crystal  system  functional  remark  average Bader charge of Ca [e]  average Bader charge of Zr [e]  average Bader charge of Hf [e]  average Bader charge of O [e]
tetragonal P42/nmc Hf0.25Zr0.75O2 with Ca substituting 6.25% of the cation sites and charge-compensating vacancies on 3.12% of the O sites  no applied stress, one SQS realization with cell contents Zr23Hf7Ca2O62  r2SCAN+rVV10  the tetragonal cell is distorted, and is tetragonal only on average  1.60  2.69  2.72  -1.36